Calculated properties

1. monoclinic Ga$_{2}$O$_{3}$, (Ca$_{\mathrm{Ga}}$–Li$_{\mathrm{Ga}}$) defect complex, charge -2, spin 1/2, on the Ga site with 4 O at a mean 1.84 Å and the Ga site with 6 O at a mean 2.00 Å, about C1 symmetry, nucleus: O with 2 Ga at 1.78 to 1.84 Å and 1 Li at 1.84 Å, 2.66 Å from the atom with the most spin: DFT-HSE06 site-projected net spin of p character (PAW sphere) 0.044 electrons
2. Al(CH$_{3}$CH(CH$_{2}$)CH$_{3}$)(CH$_{3}$O)* ⟶ Al(CH$_{3}$O)* + CH$_{3}$CH(CH$_{2}$)CH$_{3}$* over the Al termination of D023-type ZrAl$_{3}$(110): harmonic transition-state theory on rev-vdW-DF2 (remark: this method missed its lab check on barriers) log10 k$_{fwd}$ (s⁻¹) at 200 °C 3.4, log10 k$_{fwd}$ (s⁻¹) at 300 °C 5.1, log10 k$_{fwd}$ (s⁻¹) at 400 °C 6.3, log₁₀(k_−1/s⁻¹), reverse step, per site with θ = 1 for each reacting adsorbate, T = 300 °C 11.3